crystal, system, method, remark, NQCC C_Q for Ga-71 [MHz]
"In-Ga-Zn oxide (amorphous, 1:4:1 metal atomic ratio)", "Ga atom (bonded to 4 O at 1.81 to 1.85 Å), melt-quench model no. 3, without defects", r2SCAN with semicore states, "such values missed their lab check; a learned potential made the glass; the sign means little, as η is near 1", 8.8